DFT results

* O dangling bond (backed by one Si) with added H near the interface of SiO2 on 3C-SiC(001), at a depth of 3.6 Å in amorphous SiO2 from interface 1: r²SCAN (remark: one site in one model; this method missed its lab check) d(O-H), q = 0 0.960 Å, harmonic O-H bond-stretching frequency, q = 0 3847 cm⁻¹, anharmonic ν(O-H), q = 0 3682 cm⁻¹, harmonic ν̃(O–D) for defect charge 0 2801 cm⁻¹, anharmonic O–D stretching-mode wavenumber (q = 0) 2712 cm⁻¹
* an O vacancy with added H and F near the interface of amorphous HfO2 on amorphous InGaZnO4, 5.7 Å into the amorphous HfO2 from interface 1: r²SCAN (remark: one site in one model; this method missed its lab check) d(O-H), q = +2 0.972 Å, harmonic O-H bond-stretching frequency, q = +2 3644 cm⁻¹, anharmonic ν(O-H), q = +2 3456 cm⁻¹, harmonic ν̃(O–D) for defect charge +2 2653 cm⁻¹, anharmonic O–D stretching-mode wavenumber (q = +2) 2553 cm⁻¹